[r²SCAN] Au6Ag3Ge (P21/m): shortest Au–Ge bond length = 2.76 Å, minimum Au–Au interatomic distance = 2.84 Å, shortest Ag–Au bond length = 2.87 Å, minimum Ag–Ag interatomic distance = 2.89 Å
[r²SCAN] KLuMnS3 (Cmcm): heat of formation = -1.77 eV/atom
[r2SCAN+U] Sc2HfVO6 (R3): electron density-of-states effective mass = 7.0 m_0, 300 K effective density of conduction-band states NC = 4.7e+20 cm^-3, energy offset of the next same-spin conduction band = 0.04 eV, effective mass of a hole (m*h) = 11 m_0, mdh* = 11 m_0, hole effective density of states (Nv) at 300 K = 9.4e+20 cm^-3
[r2SCAN+rVV10] HgCs4Sb2 (R-3m): Pugh's ratio B/G = 2.71, longitudinal wave velocity = 2.03 km s⁻¹, shear wave velocity = 1.01 km s⁻¹, Debye velocity = 1.13 km s⁻¹, Debye temperature = 89 K, minimum lattice contribution to the thermal conductivity = 0.16 W m⁻¹ K⁻¹